Simulation summary

| Compound | Space group | Case | Method | Remark | Result |
|---|---|---|---|---|---|
| cuprite copper(I) oxide | - | Si<sub>Cu</sub> center, in the growth that favours it most, with chemical potentials relative to the elements of -5.92 eV for Si and 0 eV for Cu | r²SCAN with HSE06 band edges | not checked against measurements | formation energy in the +1 charge state with the Fermi level at the valence band maximum 5.11 eV; ΔH<sub>f</sub> (E<sub>F</sub> = E<sub>VBM</sub> + E<sub>g</sub>/2) 6.12 eV |
| trigonal tellurium | #152 | Se<sub>Te</sub> center, in the growth that favours it most, with chemical potentials relative to the elements of -0.06 eV for Se and 0 eV for Te | r²SCAN+rVV10 with HSE06 band edges | an unsure finite-size correction; not checked against measurements | formation energy in the 0 charge state with the Fermi level at the valence band maximum 0.07 eV; ΔH<sub>f</sub> (E<sub>F</sub> = E<sub>VBM</sub> + E<sub>g</sub>/2) 0.07 eV |